Simulation summary

| crystal | space group | system | theory | result |
|---|---|---|---|---|
| hexagonal Sb2Te | - | biaxially strained by +1.5% in the (10-10) plane | vdW-DF-cx | density of electronic states g(E) within roughly 0.2 eV on either side of the Fermi level 0.082 states/eV per atom; ΔE vs. the undeformed cell 2.684 meV/atom; ⟨σ∥⟩ (tension positive) 0.850 GPa |
| LaCuGa2Al4 | P4/mmm, no. 123 | in the LaAuGa2Al4 lattice | DFT (PBEsol) | density of electronic states g(E) within roughly 0.2 eV on either side of the Fermi level 0.278 states/eV per atom |